Calculated properties

## Ta5NbW6 in Cm
PET-OMat-S (machine-learned potential) results
G_VRH: 70.99 GPa
VRH Young's modulus: 193.4 GPa
maximum phonon frequency at Γ (simulation cell): 230.6 cm^-1
excess enthalpy over a mechanical mixture of Amm2 NbW and Amm2 TaW: -4.355 meV atom⁻¹

## Hg2ZnTe3 in Imm2, #44
PET-MAD-S 1.6 (machine-learned potential) results
G_VRH: 15.91 GPa
VRH Young's modulus: 42.38 GPa
Poisson's ratio (Hill): 0.332
isotropic aggregate VP: 2.976 km s⁻¹
S-wave velocity of the polycrystalline material: 1.494 km s⁻¹
Debye temperature from elastic wave velocities: 155.6 K

## Si6Ge5Sn in P3m1, #156
DFT-PBE results
G_VRH: 45.93 GPa
VRH Young's modulus: 112.5 GPa
single-crystal elastic constant C11: 130.9 GPa
single-crystal elastic constant C12: 39.96 GPa
single-crystal elastic constant C13: 30.92 GPa

## YSc5N6 in C2/m, #12
DFT-PBE results
G_VRH: 144.2 GPa
VRH Young's modulus: 344.6 GPa
Poisson's ratio (Hill): 0.195
isotropic aggregate VP: 9.142 km s⁻¹
S-wave velocity of the polycrystalline material: 5.628 km s⁻¹
Debye temperature from elastic wave velocities: 805.6 K

## zinc-blende GaAs in F-43m
DFT-PBEsol results
G_VRH: 43.02 GPa
VRH Young's modulus: 106.9 GPa
single-crystal elastic constant C11: 108.9 GPa
single-crystal elastic constant C12: 49.08 GPa
single-crystal elastic constant C44: 54.90 GPa
expt.: shear modulus 46.6 GPa, Young's modulus 120 GPa (zincblende), C11 122.1 GPa (298 K), C12 53.8 GPa (cubic, single crystal), C44 59.4 GPa (zinc blende)

## BiSbSeTe2 in R3m, #160
PBE+D3(BJ) results
G_VRH: 24.56 GPa
VRH Young's modulus: 60.90 GPa
single-crystal elastic constant C11: 82.84 GPa
single-crystal elastic constant C12: 20.03 GPa
single-crystal elastic constant C13: 26.38 GPa
single-crystal elastic constant C33: 48.28 GPa

## CuAu-ordered AgInSe2 in P-4m2, #115
MACE-MPA-0 (machine-learned potential) results
G_VRH: 11.19 GPa
VRH Young's modulus: 30.81 GPa
single-crystal elastic constant C11: 60.16 GPa
single-crystal elastic constant C12: 25.50 GPa
single-crystal elastic constant C13: 37.10 GPa
single-crystal elastic constant C33: 54.08 GPa

## ordered Sc0.4In0.2Al0.2Ga0.2N in Cm, #8
PET-OMAD-S+D3(BJ) (machine-learned potential) results
G_VRH: 125.1 GPa
VRH Young's modulus: 311.7 GPa
maximum phonon frequency at Γ (simulation cell): 654.5 cm^-1
excess enthalpy over a mechanical mixture of Cm Sc2InAl2N5 and Cm Sc2InGa2N5: 0.457 meV atom⁻¹
Poisson's ratio (Hill): 0.245
isotropic aggregate VP: 7.898 km s⁻¹

## TiNbO4 in P-421m, #113
MACE-MPA-0 (machine-learned potential) results
G_VRH: 73.95 GPa
VRH Young's modulus: 197.0 GPa
single-crystal elastic constant C11: 250.8 GPa
single-crystal elastic constant C12: 170.6 GPa
single-crystal elastic constant C13: 154.0 GPa
single-crystal elastic constant C33: 300.6 GPa

## ordered PbSe0.375S0.125Te0.5 in I4/mmm, #139
PET-MAD-S 1.6 (machine-learned potential) results
G_VRH: 19.01 GPa
VRH Young's modulus: 49.13 GPa
maximum phonon frequency at Γ (simulation cell): 148.2 cm^-1
Poisson's ratio (Hill): 0.292
isotropic aggregate VP: 2.872 km s⁻¹
S-wave velocity of the polycrystalline material: 1.556 km s⁻¹

## Cd8Zn4Se3S5Te4 in P1
Stillinger-Weber (force field) results
G_VRH: 30.29 GPa
VRH Young's modulus: 77.71 GPa
maximum phonon frequency at Γ (simulation cell): 403.7 cm^-1
excess enthalpy over a mechanical mixture of Cm Cd2ZnSe2Te and Cm Cd2ZnS2Te: 1.946 meV atom⁻¹

## ordered Sn0.25Ge0.125Si0.625 in Cm, #8
GFN1-xTB (tight binding) results
G_VRH: 31.43 GPa
VRH Young's modulus: 77.30 GPa